formula, method, remark, log10 of the desorption rate constant in s⁻¹ at 200 °C, log10 of the desorption rate constant in s⁻¹ at 300 °C, log10 of the desorption rate constant in s⁻¹ at 400 °C
cyclo[CH2CH2CH2CHCH]* on Ir(211), detailed balance with unit sticking on rev-vdW-DF2, this method missed its lab check on binding energies, -5.3, -1.3, 1.5
C2H2 adsorbed on Si-terminated tetragonal MoSi2(112), detailed balance with unit sticking on r²SCAN+rVV10//rev-vdW-DF2, the same calculation in rev-vdW-DF2 missed its lab check on binding energies, -9.5, -4.8, -1.5
cyclo[CH(SiI3)CHCHCHCH] adsorbed on Si-terminated C49-TiSi2(021) (axes a < c < b), detailed balance with unit sticking on r²SCAN+rVV10//rev-vdW-DF2, the same calculation in rev-vdW-DF2 missed its lab check on binding energies, 4.2, 6.9, 8.8
"RhCl(PF3)2* on the Si-terminated RhSi(011) surface (MnP structure type, axes b < a < c)", detailed balance with unit sticking on RPBE//rev-vdW-DF2, the same calculation in rev-vdW-DF2 missed its lab check on binding energies, -7.8, -3.4, -0.3